Ca1 In4 Pd1 [No. 63], (112) face by r²SCAN+rVV10 -> surface energy σ 0.90 J/m^2
Bi1 In2 P1 [No. 122], (102) face by r²SCAN+rVV10 -> surface energy σ 0.58 J/m^2
Al2 Mg1 S4 [No. 62], (211) face by r²SCAN+rVV10 -> surface energy σ 0.81 J/m^2
F1 Mn1 P1 Sr1 [No. 129], (112) face by r2SCAN meta-GGA -> surface energy σ 1.02 J/m^2
PtInGe [F-43m], (110) surface by r2SCAN meta-GGA -> surface energy σ 0.94 J/m^2
G-phase Nb<sub>6</sub>Co<sub>16</sub>Si<sub>7</sub>, (110) face by r2SCAN meta-GGA -> surface energy σ 2.56 J/m^2
La4 O2 Si1 [No. 166], (01-12) face by r2SCAN meta-GGA (remark: perhaps lowered by a distortion) -> surface energy σ 0.64 J/m^2
Hf4 N4 Zr1 [No. 87], (001) face by r2SCAN meta-GGA -> surface energy σ 1.68 J/m^2